Calculated properties

Crystal	System	Functional	Remark	Result
hydroxylated m-ZrO₂(1̄11) surface (4.5 bridging OH/nm²)	HfCl4 adsorbed on a full inhibitor layer of butanethiol (bound by BuSH + OH* → C4H9S* + H2O; 3.0 per nm²), less one molecule per cell,, 1.33 nm² cell	transition-state theory on r2SCAN+rVV10	not checked against measurements; with estimated vibrations	Arrhenius activation energy of molecular desorption at 250 °C 2.66 eV; log10 A (s⁻¹), molecular desorption, 250 °C 17.3; common logarithm of k_des in s⁻¹ for the molecularly adsorbed species leaving intact at 150 °C -14.4; common logarithm of k_des in s⁻¹ for the molecularly adsorbed species leaving intact at 250 °C -8.3; common logarithm of k_des in s⁻¹ for the molecularly adsorbed species leaving intact at 350 °C -4.2
bare Cu(111)	tricarbonyl(trimethylenemethane)ruthenium adsorbed on a full inhibitor layer of 2,2,6,6-tetramethyl-3,5-heptanedione (enol) (bound by Hthd → C11H19O2* + ½ H2; 1.3 per nm²), less one molecule per cell,, 1.48 nm² cell	transition-state theory on optB88-vdW//r2SCAN+rVV10	not checked against measurements; the inhibitors move aside, over an unknown barrier; with estimated vibrations	Arrhenius activation energy of molecular desorption at 250 °C 0.78 eV; common logarithm of k_des in s⁻¹ for the molecularly adsorbed species leaving intact at 150 °C 8.3; common logarithm of k_des in s⁻¹ for the molecularly adsorbed species leaving intact at 250 °C 10.1; common logarithm of k_des in s⁻¹ for the molecularly adsorbed species leaving intact at 350 °C 11.3
amorphous Si3N4 with 4.3 NH2 and 4.3 NH per nm²	bis(ethylbenzene)molybdenum adsorbed, 1.16 nm² cell	transition-state theory on ωB97M-V//r2SCAN+rVV10	not checked against measurements; a structure isn't fully relaxed; crowded by its periodic images; one patch of a glass that a learned potential made; the slab has a lower form	Arrhenius activation energy of molecular desorption at 250 °C 1.07 eV; common logarithm of k_des in s⁻¹ for the molecularly adsorbed species leaving intact at 150 °C 5.2; common logarithm of k_des in s⁻¹ for the molecularly adsorbed species leaving intact at 250 °C 7.6; common logarithm of k_des in s⁻¹ for the molecularly adsorbed species leaving intact at 350 °C 9.3; common logarithm of k_des in s⁻¹ for the molecularly adsorbed species leaving intact at 450 °C 10.4
amorphous SiO₂ surface bearing 4.1 OH groups per nm²	MoOF4 adsorbed, 1.45 nm² cell	transition-state theory on rev-vdW-DF2//r2SCAN+rVV10	not checked against measurements; one patch of a glass that a learned potential made; the slab has a lower form	Arrhenius activation energy of molecular desorption at 250 °C 0.76 eV; common logarithm of k_des in s⁻¹ for the molecularly adsorbed species leaving intact at 150 °C 8.3; common logarithm of k_des in s⁻¹ for the molecularly adsorbed species leaving intact at 250 °C 10.1; common logarithm of k_des in s⁻¹ for the molecularly adsorbed species leaving intact at 350 °C 11.2; common logarithm of k_des in s⁻¹ for the molecularly adsorbed species leaving intact at 450 °C 12.1